Simulation summary

tetragonal TlInSe2 (I4/mcm) by HSE06@PBE → calculated band gap 0.91 eV [expt.: band gap 1.22 eV (single crystal, 300 K, indirect)]